When As2TeO8 (space group P2_1/c) is calculated with r2SCAN+rVV10, the formation energy is -1.14 eV per atom.
We ran r2SCAN+rVV10 on Si2O3CN2 (space group R32) and found that its formation energy is -1.79 eV per atom.
We ran r2SCAN+rVV10 on BeXeF2 (space group C2221) and found that its formation energy is -2.59 eV per atom.
We ran HSE06 on AlGeO3 (space group P2_1/c) and found that its formation energy is -2.34 eV per atom.
We ran PBEsol on Ta3Ru2 intermetallic (space group R-3m) and found that its formation energy is -0.28 eV per atom.
When Os2TaAl intermetallic (space group Fm-3m) is calculated with r2SCAN, the formation energy is -0.65 eV per atom.
When Li6SbTe2 (space group P-3m1) is calculated with r2SCAN+D4, the formation energy is -0.93 eV per atom.
When barium bismuth oxide (BaBi6O) (space group R-3m) is calculated with r2SCAN, the formation energy is -0.65 eV per atom.
We ran r2SCAN+rVV10 on CoAsTe (space group Pmn2_1) and found that its formation energy is -0.24 eV per atom.
When Ga2HgSiP4 (space group Pmn2_1) is calculated with HSE06, the formation energy is -0.32 eV per atom.
We ran r2SCAN on WMgHoLiN4 (space group Pc) and found that its formation energy is -1.20 eV per atom.
When Ta2W2O11 (space group C2) is calculated with r2SCAN+U, the formation energy is -2.66 eV per atom.
When TaTiPbTlS6 (space group P2_1/m) is calculated with r2SCAN, the formation energy is -1.05 eV per atom.
When sodium aluminum telluride (NaAlTe2) (space group Ibam) is calculated with r2SCAN+rVV10, the formation energy is -0.81 eV per atom.
When Sc2PS (space group R-3m) is calculated with r2SCAN, the formation energy is -1.96 eV per atom.
When titanium beryllium boride (Ti3BeB5) (space group Amm2) is calculated with r2SCAN, the formation energy is -0.94 eV per atom.
When BeGa2GeN4 (space group I-4) is calculated with r2SCAN, the formation energy is -0.69 eV per atom.
When LaBaSiN3 (space group Cmce) is calculated with r2SCAN, the formation energy is -1.34 eV per atom.
We ran HSEsol on RhSiTe (space group Pbca) and found that its formation energy is -0.76 eV per atom.
We ran PBEsol on SrCu2Ga intermetallic (space group R-3m) and found that its formation energy is -0.25 eV per atom.
We ran r2SCAN on AuBe2 (space group P63/mmc) and found that its formation energy is -0.08 eV per atom.
When ordered Ga0.5Al0.5Sb (space group P-4m2) is calculated with r2SCAN, the formation energy is -0.25 eV per atom.
We ran r2SCAN on titanium niobium nitride (Ti4NbN4) (space group I4/m) and found that its formation energy is -1.71 eV per atom.
We ran r2SCAN+rVV10 on copper(I) phosphate (space group P-3m1) and found that its formation energy is -1.29 eV per atom.